First-principles data

Calculations on the Mössbauer hyperfine parameters of 119Sn in Sn4Bi2Sb (R-3m) with r2SCAN+rVV10 yield a ⟨δ⟩ relative to CaSnO3 or SnO2 of 2.67 mm/s.

Calculations on ZrAu6In (C2/m) with r2SCAN meta-GGA yield a shear modulus G of 28.6 GPa, a Young's modulus E of 80.3 GPa, a Poisson's ratio ν of 0.40, a density ρ of 15.7 g/cm³, a B of 138 GPa and a Ranganathan–Ostoja-Starzewski anisotropy index of 0.97.

With r2SCAN meta-GGA, we obtain for Bi2PuO4Te (P4/mmm) a μ_0M_s of 0.34 T and a DOS spin polarization at E_F of 75 %.

Calculations on Sc2SiSb (Cmcm) with r2SCAN meta-GGA yield a real part of the dielectric function at 633 nm of 8.0 and an imaginary relative permittivity (2nk) at 633 nm of 16.

With r2SCAN+rVV10, we obtain for La3SbAs2 (Immm) a real part of the dielectric function at 633 nm of 8.4 and an imaginary relative permittivity (2nk) at 633 nm of 8.7.

Calculations on La4YSc3Se8 (R-3m) with r2SCAN meta-GGA yield a shear modulus G of 36.3 GPa, a Young's modulus E of 94.2 GPa, a Poisson's ratio ν of 0.30, a density ρ of 5.93 g/cm³, a B of 78.0 GPa and a Ranganathan–Ostoja-Starzewski anisotropy index of 3.0.

With r2SCAN+U, we obtain for CeMn(AsO4)2 (I-4m2) an E(next same-spin CB) − E(lowest CB) of 0.00 eV, a hole effective mass m_p* of 8.6 m_e, a valence-band density-of-states effective mass of 7.5 m_e, a N_v at 300 K of 5.1e+20 cm⁻³ and a valence-band separation E_v1 − E_v2 within the VBM spin channel of 0.24 eV.

Calculations on Ca4P6O19 (P-1) with r2SCAN meta-GGA yield an elastic constant C11 of 130 GPa, an elastic constant C12 of 38.7 GPa, an elastic constant C13 of 35.4 GPa, an elastic constant C22 of 133 GPa, an elastic constant C23 of 39.5 GPa and an elastic constant C33 of 128 GPa.